Calculated properties

formula & space group & system & functional & remark & electron affinity [eV] \\
\hline
PtSn2SSe5 & Cm, No. 8 & 2D sheet, 2-layer-thick film & PBE+D3(BJ) & doubtful & 4.6 \\
SnSb2Te4 & R-3m, No. 166 & 2D sheet, 2-layer-thick film & HSE03 & - & 4.3 \\
CdGeN2 & P3m1, No. 156 & (11-20) surface, d_slab = 4.9 Å & PW91 & - & 5.0 \\
Zr2N2O & Pnma, No. 62 & (001) surface, d_slab = 12.6 Å & DFT (PBEsol) & - & 3.8 \\